Computed values

r²SCAN+rVV10 gives Er-substituted Pbca Hf0.5Zr0.5O2 (antipolar orthorhombic), Er/(all cations) = 6.25%, compensating O vacancy site fraction = 1.56% (epitaxially strained to the (001) plane of the polar phase at +2% biaxial strain, in its own lowest-energy orientation, single Hf15Zr15Er2O63 SQS) an effective coordination number of erbium of 6.4, a mean bond length of erbium atoms of 2.262 Å, an effective coordination number of hafnium of 6.8, a mean bond length of hafnium atoms of 2.145 Å, an effective coordination number of zirconium of 6.7 and a mean bond length of zirconium atoms of 2.158 Å.